Computed values

Task: estimate the r²SCAN+rVV10 result for a neutral N atom on Si's site in clean Si(001)-2×1, strained by +1.5% in its plane (2.44 nm² cell) (remark: this method missed its lab check; includes a rearrangement of the surface; the dopant has lost some of that site's bonds).
Answer: ΔE_seg (L9 → L2), <0 favourable -1.00 eV